Calculated properties

1. α-PbO2-type TiO2 with 2 Y for Ti and 1 O vacancy in 8 formula units, lowest arrangement found, stress-free: PBEsol (remark: the same calculation in r2SCAN+rVV10 missed its lab check; the α-PbO2-type cell is probably only metastable; the α-PbO2-type cell is partly reconstructed; these methods wrongly put other TiO2 phases below rutile; the α-PbO2-type cell's phonons weren't tested) ΔE vs. rutile -84.6 meV per formula unit
2. anatase cell of 16 TiO2 units with 4 of its Ti sites occupied by Ta and 1 left vacant, energetically preferred among sampled configurations, mechanically free: HSE06 on r2SCAN+rVV10 geometries (remark: the same calculation in r2SCAN+rVV10 missed its lab check; the rutile cell can't hold a distortion that may lower it; these methods wrongly put other TiO2 phases below rutile) ΔE vs. rutile -59.1 meV per formula unit
3. defective TiO2 (structure type α-PbO2) with 1 Ti missing and 4 O substituted by F in 16 f.u., energetically preferred among sampled configurations, mechanically free: LDA (remark: the same calculation in r2SCAN+rVV10 missed its lab check; these methods wrongly put other TiO2 phases below rutile; the α-PbO2-type cell's phonons weren't tested) ΔE vs. rutile -24.6 meV per formula unit
4. anatase-phase TiO2 with 4 Ga substituted for Ti and 2 O atoms removed in a cell of 8 formula units, energetically preferred among sampled configurations, mechanically free: LDA (remark: the same calculation in r2SCAN+rVV10 missed its lab check; the rutile cell is probably only metastable; the anatase cell is probably only metastable; the anatase cell is partly reconstructed; these methods wrongly put other TiO2 phases below rutile) ΔE vs. rutile -201.5 meV per formula unit
5. anatase cell of 16 TiO2 units with 1 Al and 1 Sb occupying Ti positions, energetically preferred among sampled configurations, mechanically free: HSE06 on r2SCAN+rVV10 geometries (remark: the same calculation in r2SCAN+rVV10 missed its lab check; these methods wrongly put other TiO2 phases below rutile) ΔE vs. rutile -50.9 meV per formula unit
6. brookite TiO2 with 2 Zn for Ti and 2 O vacancies in 8 formula units, lowest arrangement found, stress-free: PBEsol (remark: the same calculation in r2SCAN+rVV10 missed its lab check; the rutile cell is probably only metastable; these methods wrongly put other TiO2 phases below rutile; the brookite cell's phonons weren't tested) ΔE vs. rutile -112.8 meV per formula unit
7. brookite TiO2 with 1 substitutional Pb_Ti and 1 V_O in 8 formula units, energetically preferred among sampled configurations, mechanically free: HSE06 on r2SCAN+rVV10 geometries (remark: the same calculation in r2SCAN+rVV10 missed its lab check; the rutile cell is partly reconstructed; the brookite cell is partly reconstructed; these methods wrongly put other TiO2 phases below rutile; the brookite cell's phonons weren't tested) ΔE vs. rutile -32.1 meV per formula unit
8. anatase TiO2 with 1 Pb for Ti and 2 interstitial H in 8 formula units, lowest arrangement found, stress-free: r2SCAN+rVV10 (remark: this method missed its lab check; these methods wrongly put other TiO2 phases below rutile) ΔE vs. rutile -75.8 meV per formula unit